First-principles data

Within DFT (r2SCAN), Li₃AlH₆ (lithium aluminum hexahydride) (R3̄) is found to have a square root of the c-axis mean-square displacement (MSD) of Li at 298 K of 0.135 angstrom, a square root of the mean-square displacement (MSD) of Li along an axis normal to c at 298 K of 0.132 angstrom, a square root of the c-axis mean-square displacement (MSD) of Al at 298 K of 0.096 angstrom, a square root of the mean-square displacement (MSD) of Al along an axis normal to c at 298 K of 0.094 angstrom, a square root of the c-axis mean-square displacement (MSD) of H at 298 K of 0.161 angstrom and a square root of the mean-square displacement (MSD) of H along an axis normal to c at 298 K of 0.158 angstrom. half-Heusler ZrRhSb (at T = 300 K) was studied in DFT (r2SCAN), where its lattice thermal conductivity equals 20 W/mK, its isotope-pure lattice thermal conductivity (LTC) equals 21 W/mK, its phonon thermal conductivity κph in grains of size 100 nm equals 12 W/mK, its thermal diffusivity α (lattice only) equals 11 mm²/s, its heat capacity at constant volume (Cv) equals 1.88 MJ/(m³ K) and its heat-capacity-weighted relative anharmonic linewidth (% of phonon frequency) equals 0.32. ZnSn₂Se₄ (C2) was studied in r2SCAN and r2SCAN+rVV10, where its static εr equals 19.4. Within r2SCAN+rVV10, Fe(H₂PO₂)₃ (ferric hypophosphite) (R3̄) is found to have a square root of the c-axis mean-square displacement (MSD) of O at 298 K of 0.103 angstrom and a square root of the mean-square displacement (MSD) of O along an axis normal to c at 298 K of 0.138 angstrom. AlSiP3 (Pnma) was studied in HSE06+SOC, where its thermopower of the undoped material at 600 K assuming DOS-proportional scattering equals -497 μV K⁻¹ and its thermopower of the undoped material at 900 K assuming DOS-proportional scattering equals -315 μV K⁻¹. Within r2SCAN+rVV10, In₂Sn₂S₅ (C2/m) (remark: has imaginary modes; without LO-TO splitting) is found to have a top zone-centre optical mode of 377 1/cm. Within r2SCAN+rVV10, CdZnTeSe (R3m) (at 300 K) is found to have a wavenumber below which vibrational modes carry 50% of the heat current of 31 1/cm and a wavenumber below which vibrational modes carry 90% of the heat current of 72 1/cm. BaAs₂O₆ (C2/c) (at T = 300 K) was studied in DFT (r2SCAN), where its median mean free path of heat carriers equals 20 nm, its median vg of heat-carrying phonons equals 2.2 km/s and its median heat-carrier lifetime equals 9.6 ps. Within r2SCAN+SOC, holes in Na₂PtC₂ (P3̄m1) (remark: The undoped crystal's own electrons and holes change the coefficient by 10 μV/K or more up to 10¹⁹ per cm³ at 300 K, up to 10²⁰ at 600 K and up to 10²⁰ at 900 K, and the second set's often at heavier doping and lower temperature too. Those values, of which some even have their sign reversed, hang on the gap, and on giving electrons and holes the same relaxation time. r2SCAN usually makes a gap too narrow. HSE06 gives these bands a gap of 0.62 eV) is found to have a Seebeck coefficient at room temperature and a carrier concentration of 1e+18 cm⁻³ of 0 μV K⁻¹, a Seebeck coefficient at room temperature and a carrier concentration of 1e+19 cm⁻³ of 370 μV K⁻¹, a Seebeck coefficient at room temperature and a carrier concentration of 1e+20 cm⁻³ of 224 μV K⁻¹ and a Seebeck coefficient at room temperature and a carrier concentration of 1e+21 cm⁻³ of 94 μV K⁻¹. SrGa₂Se₄ (strontium selenogallate) (Cccm) (at T = 600 K) was studied in r2SCAN+rVV10, where its lattice thermal conductivity equals 1.4 W/mK, its isotope-pure lattice thermal conductivity (LTC) equals 1.4 W/mK, its phonon thermal conductivity κph in grains of size 100 nm equals 1.1 W/mK, its thermal diffusivity α (lattice only) equals 0.89 mm²/s, its heat capacity at constant volume (Cv) equals 1.54 MJ/(m³ K) and its heat-capacity-weighted relative anharmonic linewidth (% of phonon frequency) equals 3.3. Within r2SCAN+rVV10, ordered Ga₀.₈Al₀.₂Sb (R3m) is found to have a maximum phonon frequency of 333 1/cm, a highest long-wavelength LO phonon frequency ωLO of 332 1/cm, an average phonon frequency of 159 1/cm, a TD derived from the average phonon frequency of 304 K, a largest phonon band gap of 72 1/cm and an E_ZPE of 29.5 meV per atom. YbIn (Pm3̄m) was studied in DFT (r2SCAN), where its rms vibrational amplitude of ytterbium along a single axis at T = 298 K equals 0.116 angstrom and its rms vibrational amplitude of indium along a single axis at T = 298 K equals 0.122 angstrom. V3C2 (R-3c) was studied in DFT (r2SCAN), where its superconducting energy gap equals 1.4 meV, its relative spread of SC gap values equals 43 %, its London penetration length equals 70 nm, its coherence length equals 23 nm, its Sommerfeld constant γ including the electron-phonon factor (1 + λ) equals 15 mJ/(K² mol of formula units) and its Fermi-level density of states g(EF) summed over spin equals 0.73 per eV per atom. Within r2SCAN+rVV10, Sr2CaAsN (Imma) (remark: has imaginary modes; without LO-TO splitting) is found to have a top zone-centre optical mode of 430 1/cm. Ca₂P₂S₆ (P2₁/c) was studied in DFT (r2SCAN), where its position of the strongest infrared absorption band equals 579 1/cm, its IR intensity of the most intense mode equals 684 km/mol, its total infrared absorption intensity equals 3296 km/mol and its largest ωLO among the polar modes equals 625 1/cm. Ba₂LaBiO₆ (C2/m) was studied in DFT (r2SCAN), where its pressure coefficient of the highest-frequency mode equals 7.7 cm-1/GPa, its Grueneisen coefficient of the highest-lying vibrational mode equals 1.37, its minimum mode Grüneisen parameter for frequencies at or above 50 cm-1 equals 0.1 and its bulk modulus equals 114 GPa.